DFT results

| compound | symmetry | method | average altermagnetic spin splitting (HSE06) [eV] |
|---|---|---|---|
| tetragonal NiTcI₆ | P4₂/m | a test of r2SCAN+rVV10's magnetic order (no splitting calculated) | 0.000 |
| Fe2VO5 | Cmc21 | a test of r2SCAN+U's magnetic order (no splitting calculated) | 0.000 |